MACE-MPA-0+D3(BJ) (machine-learned potential) run on (100) BaSbO2Cl surface (space group Cmcm, orthorhombic), 11.6 Å thick layer finished: surface energy = 1.01 J/m^2
DFT-r2SCAN run on (010) MgHgS2 surface (space group Pmc21, orthorhombic), 21.0 Å thick layer finished: surface energy = 0.25 J/m^2
optB86b-vdW run on hcp Ca (space group P63/mmc), (0001) surface, 12.8 Å film (remark: doubtful: it includes the strain energy of another functional's geometry) finished: surface energy = 0.53 J/m^2
DFT-HSE06 run on (10-11) Ti2Au2C surface (space group R-3m, rhombohedral), 10.5 Å thick layer (remark: doubtful: it includes the strain energy of another functional's geometry) finished: surface energy = 1.65 J/m^2